First-principles data

* Sc3HfZrCN4 in I4mm: r2SCAN shear modulus 181 GPa, Young's modulus 430 GPa
* ilmenite sodium bismuthate: r²SCANh E_f -1.24 eV per atom
* MgInO(PO4) in Pnma: r²SCAN+rVV10 volume 11.8 Å³ per atom
* AuTa16Mo7O48 in P-1: r²SCAN+U bulk modulus B0 176 GPa